Simulation summary

We ran r²SCAN+U on the (100) surface plane of Ni₂SiO₄ (No. 62) (terminated by Ni over 2 O) and found that its out-of-plane displacement of outer nickel atoms (positive away from the slab centre) is -0.38 Å.
We ran DFT (r2SCAN) on the (100) surface plane of Y₂CuGa₂ (No. 12) (terminated by Ga (out of YGa) over Y (out of YGa) and Ga) and found that its out-of-plane displacement of outer gallium atoms (positive away from the slab centre) is -0.25 Å.
We ran DFT (r2SCAN) on the (100) surface plane of Zr₄GeN₂ (No. 63) (terminated by Zr₄GeN₂ over Zr₄GeN₂) and found that its out-of-plane displacement of outer germanium atoms (positive away from the slab centre) is 0.20 Å and its out-of-plane displacement of outer nitrogen atoms (positive away from the slab centre) is -0.27 Å.
When the (101) surface plane of scheelite-type KTcO₄ (terminated by K over O) is calculated with DFT (r2SCAN), the out-of-plane displacement of outer potassium atoms (positive away from the slab centre) is -0.23 Å.
When the (001) surface plane of Al₂Si₄O₁₀(O₂) (No. 2) (terminated by 2 O over O) is calculated with r²SCAN+rVV10, the out-of-plane displacement of outer oxygen atoms (positive away from the slab centre) is 0.01 Å.
When the (101̄4) surface plane of AgIrF₆ (No. 148) (terminated by F over F) is calculated with DFT (r2SCAN), the out-of-plane displacement of outer fluorine atoms (positive away from the slab centre) is 0.07 Å.
When the (100) surface plane of Sr₂PdAuIn₄ (No. 38) (terminated by a half layer of SrAu over In) is calculated with DFT (r2SCAN), the out-of-plane displacement of outer strontium atoms (positive away from the slab centre) is -0.08 Å and the out-of-plane displacement of outer gold atoms (positive away from the slab centre) is -0.51 Å.
When the (010) surface plane of MnFeO(BO₃) (No. 62) (terminated by a half layer of MnFeO(BO3) over MnFeO(BO3)) is calculated with r²SCAN+U, the out-of-plane displacement of outer manganese atoms (positive away from the slab centre) is -0.17 Å, the out-of-plane displacement of outer iron atoms (positive away from the slab centre) is -0.25 Å and the out-of-plane displacement of outer boron atoms (positive away from the slab centre) is -0.12 Å.
We ran r²SCAN+rVV10 on the (010) surface plane of C₂H₇GdO₈S (No. 2) (terminated by H (out of HO) over C (out of CH₂O), H₂O (out of CH₂O), H, C, O (out of HO) and H) and found that its out-of-plane displacement of outer hydrogen atoms (positive away from the slab centre) is 0.16 Å.
We ran DFT (r2SCAN) on the (100) surface plane of L12 ZrPt₃ (terminated by a half layer of Pt over ZrPt) and found that its out-of-plane displacement of outer platinum atoms (positive away from the slab centre) is -0.25 Å.
We ran DFT (r2SCAN) on the (101̄1) surface plane of D019 Mn₃Ge (terminated by 2 Mn over MnGe) and found that its out-of-plane displacement of outer manganese atoms (positive away from the slab centre) is -0.03 Å.
When the (001) surface plane of Sr₅Ge₃ (No. 140) (terminated by a half layer of Ge over 2 Sr) is calculated with DFT (r2SCAN), the out-of-plane displacement of outer germanium atoms (positive away from the slab centre) is -0.74 Å.
We ran DFT (r2SCAN) on the (100) surface plane of Li₃PS₄ (No. 31) (terminated by Li over S) and found that its out-of-plane displacement of outer lithium atoms (positive away from the slab centre) is -0.68 Å.
We ran r²SCAN+rVV10 on the (100) surface plane of Nd₇S₆Cl₉ (No. 13) (terminated by a half layer of Cl over Cl and Nd) and found that its out-of-plane displacement of outer chlorine atoms (positive away from the slab centre) is -0.08 Å.
We ran DFT (r2SCAN) on the (301̄) surface plane of Mg₂Si₂AsP₃ (No. 5) (terminated by P over Mg₂Si₂AsP) and found that its out-of-plane displacement of outer phosphorus atoms (positive away from the slab centre) is 0.20 Å.
When the (112̄2) surface plane of SrPdWO₆ (No. 149) (terminated by O over 2 O) is calculated with DFT (r2SCAN), the out-of-plane displacement of outer oxygen atoms (positive away from the slab centre) is -0.23 Å.
When the (001) surface plane of C₁₂H₁₂HoNaO₁₂ (No. 20) (terminated by O over O and O) is calculated with r²SCAN+rVV10, the out-of-plane displacement of outer oxygen atoms (positive away from the slab centre) is -0.39 Å.
When the (210) surface plane of ZrPtGe (No. 62) (terminated by Ge over Zr) is calculated with DFT (r2SCAN), the out-of-plane displacement of outer germanium atoms (positive away from the slab centre) is 0.07 Å.
We ran DFT (r2SCAN) on the (101̄2) surface plane of Sc₂MgZn₃ (No. 164) (terminated by Sc₂MgZn₃ over Sc₂MgZn₃) and found that its out-of-plane displacement of outer scandium atoms (positive away from the slab centre) is 0.01 Å, its out-of-plane displacement of outer zinc atoms (positive away from the slab centre) is -0.04 Å and its out-of-plane displacement of outer magnesium atoms (positive away from the slab centre) is 0.05 Å.
When the (001) surface plane of Ca₃Cu₂O₅ (No. 71) (terminated by O over Ca) is calculated with DFT (r2SCAN), the out-of-plane displacement of outer oxygen atoms (positive away from the slab centre) is 0.00 Å.
We ran DFT (r2SCAN) on the (001) surface plane of GdPd₂Ge₂ (No. 139) (terminated by a half layer of Gd over Ge) and found that its out-of-plane displacement of outer gadolinium atoms (positive away from the slab centre) is -0.45 Å.
When the (130) surface plane of HfSe₃ (No. 63) (terminated by Se over Se (out of HfSe), Hf (out of HfSe), Se and Se) is calculated with r²SCAN+rVV10, the out-of-plane displacement of outer selenium atoms (positive away from the slab centre) is -0.15 Å.
When the (110) surface plane of B2 ZrCo (terminated by ZrCo over ZrCo) is calculated with DFT (r2SCAN), the out-of-plane displacement of outer zirconium atoms (positive away from the slab centre) is 0.05 Å and the out-of-plane displacement of outer cobalt atoms (positive away from the slab centre) is -0.26 Å.
When the (011̄1) surface plane of anti-CdI2-type Ti₂O (terminated by Ti over O) is calculated with DFT (r2SCAN), the out-of-plane displacement of outer titanium atoms (positive away from the slab centre) is -0.09 Å.
When the (112̄0) surface plane of BaIrF₆ (No. 148) (terminated by F over F, F and BaIr) is calculated with DFT (r2SCAN), the out-of-plane displacement of outer fluorine atoms (positive away from the slab centre) is 0.00 Å.
We ran DFT (r2SCAN) on the (103) surface plane of Sc₄In₂O (No. 139) (terminated by a half layer of ScO over In) and found that its out-of-plane displacement of outer scandium atoms (positive away from the slab centre) is -0.01 Å and its out-of-plane displacement of outer oxygen atoms (positive away from the slab centre) is -0.26 Å.
We ran DFT (r2SCAN) on the (111) surface plane of Nb₂C (No. 60) (terminated by Nb over Nb, Nb and 2 C) and found that its out-of-plane displacement of outer niobium atoms (positive away from the slab centre) is -0.21 Å.
We ran DFT (r2SCAN) on the (010) surface of LaRu2RhB2 (Cmmm) (ending in half a plane of LaRh over B) and found that its out-of-plane displacement of outer lanthanum atoms (positive away from the slab centre) is -0.39 Å and its out-of-plane displacement of outer rhodium atoms (positive away from the slab centre) is -0.20 Å.
When the (101̄0) surface plane of Ba₃Sc₂TaO₉ (No. 164) (terminated by a half layer of O over BaScO, 2 O and BaTaO) is calculated with DFT (r2SCAN), the out-of-plane displacement of outer oxygen atoms (positive away from the slab centre) is 0.38 Å.
We ran r²SCAN+rVV10 on the (101) surface of La2S3 (Pnma) (ending in La (out of LaS) over S (out of LaS) and S) and found that its out-of-plane displacement of outer lanthanum atoms (positive away from the slab centre) is -0.47 Å.
When the (010) surface plane of La₄CuO₇ (No. 12) (terminated by La₄CuO₇ over La₄CuO₇) is calculated with DFT (r2SCAN), the out-of-plane displacement of outer lanthanum atoms (positive away from the slab centre) is -0.09 Å and the out-of-plane displacement of outer copper atoms (positive away from the slab centre) is -0.24 Å.
We ran DFT (r2SCAN) on the (101) surface plane of Ca₂In (No. 62) (terminated by In over Ca and Ca) and found that its out-of-plane displacement of outer indium atoms (positive away from the slab centre) is -0.17 Å.